DFT results

LDA run on orthorhombic MoPt2 in Cmcm, orthorhombic, lead replacing molybdenum (PbMo), 1 in 12 (remark: doubtful: it includes the strain energy of another functional's geometry) finished: ΔE_sub = 2.43 eV
PBEsol run on Nb3Pd, thin (010)-oriented layer, about 9 Å thick ({110} on the underlying cubic axes) finished: density of electronic states g(E) within roughly 0.2 eV on either side of the Fermi level = 1.028 states/eV per atom
r2SCAN+D3(BJ) run on trigonal Hf2ZrSeTe5 in P3m1, trigonal, bismuth replacing hafnium (BiHf) (next to 6 Te), 1 in 8 finished: a = 3.971 Å, c lattice constant = 20.06 Å, mean distance between the dopant and its 6 nearest neighbours = 3.031 Å, atomic volume change ΔΩ/Ω0 = 1.908 %
optB88-vdW run on tetragonal Hf9In2Al in P4/mmm, tetragonal, neutral indium vacancy (VIn), 24-atom cell, from the pure elements (remark: doubtful: it includes the strain energy of another functional's geometry) finished: defect formation energy = 3.14 eV
r2SCAN+D3(BJ) run on Hf3S4SeTe in Cm, sheet, 2 layers (remark: doubtful) finished: electron affinity χ = 4.96 eV
WC run on monoclinic Sn2Ge3SSe4 in Cm, monoclinic finished: calculated highest occupied to lowest unoccupied eigenvalue gap = 0.152 eV
mTASK run on cubic ZrNiCuAl in F-43m, cubic, (110) facet, 6.5 Å film finished: work function φ = 3.59 eV
HSE06 run on Na2CN2 in C2/m, (100) surface, 11.8 Å film finished: calculated minimum vertical band gap = 3.627 eV
HSE06 run on monoclinic rubidium carbodiimide (Rb2CN2) in C2/m, monoclinic finished: calculated maximum gap around the Fermi energy = 4.061 eV, calculated highest occupied to lowest unoccupied eigenvalue gap = 4.061 eV
WC run on orthorhombic TaWSi in Pnma, orthorhombic, niobium replacing tantalum (NbTa), 1 in 8 finished: density of electronic states g(E) within roughly 0.4 eV on either side of the Fermi level = 0.600 states/eV per atom
HSE06+BSE run on orthorhombic SrAlGaS4 in I222, orthorhombic finished: 589 nm refractive index with excitonic contributions included = 2.411
MS-B86bl run on tetragonal CdZn4S4Se in I-4m2, tetragonal, (100) facet, 7.8 Å film finished: electron affinity χ = 3.47 eV
r2SCAN+SOC run on orthorhombic Al8P6AsSb in Amm2, orthorhombic, neutral aluminum vacancy (VAl) (next to 1 As and 3 P), 32-atom cell, from the pure elements (remark: doubtful: it includes the strain energy of another functional's geometry) finished: defect formation energy = 4.95 eV
r²SCAN run on tetragonal Sc2PdCu2 in P4/mbm, tetragonal finished: density of electronic states g(E) within roughly 0.4 eV on either side of the Fermi level = 0.730 states/eV per atom
LDA run on tetragonal Cs2GeCl5Br in I4mm, tetragonal, (100) facet, 3.7 Å film finished: electron affinity χ = 4.20 eV
HSE06 run on hexagonal Mn2Ni3Si in P63/mmc, hexagonal, tin replacing silicon (SnSi), 1 in 6 finished: density of electronic states g(E) within roughly 0.4 eV on either side of the Fermi level = 0.322 states/eV per atom, spin polarization near the Fermi level = 3.35 %, total spin magnetic moment of the cell = 56.52 Bohr magnetons, maximum local spin moment = 4.256 Bohr magnetons